Computed values

r2SCAN run on KBe2H5 (space group P321) finished: density ρ = 1.14 g cm⁻³, energy above the convex hull of competing phases = -3 meV per atom, atomisation energy per atom = 2.75 eV per atom
r2SCAN run on Al2BaGeSi (space group P4/mmm, No. 123), no spin finished: density ρ = 4.14 g cm⁻³, atomisation energy per atom = 3.97 eV per atom, N(EF) = 0.20 per eV per atom
r2SCAN+D4 run on HfGa2Te4 (space group P3m1, No. 156) finished: calculated energy band gap = 0.09 eV
r2SCAN+U+rVV10 run on TiMnRb2Br6 (space group Pmma, No. 51) finished: magnetic moment = 0.00 μB per atom